Simulation summary

| formula | system | functional | remark | result |
|---|---|---|---|---|
| one Ta interstitial in FSG (SiOF) with 7% F | charge +1, Fermi level at mid-gap, mean over cells' lowest sites | PBEsol on r2SCAN geometries | not checked against measurements; the glass is a bond-switching model | heat of solution relative to bulk Ta 3.73 eV; dissolution energy with respect to a free Ta atom -5.20 eV |
| bare GaN(10-10) surface | ordered monolayer of the thiol C4H10S (R-SH → RS* + H*, R = butyl, H* on a surface anion), 4.06 molecules per nm², 2 per cell | BEEF-vdW on rev-vdW-DF2 geometries | this kind of calculation missed its lab check; such changes were mostly too negative | surface-dipole contribution to the work function change on coating (vacuum-level step, no band bending) -0.75 eV |